First-principles data

hybrid DFT (HSE06) run on Cd2PbCs2Se4 (space group C2/m) finished: average distance d_avg from Cs to the 14 nearest atoms = 4.039 Å